{"formula": "tetragonal ordered Mg0.5Zn0.5O", "sg": "No. 123", "case": "(110) surface plane, 8.6 Å slab", "xc": "LDA", "VBM depth below vacuum [eV]": 4.73}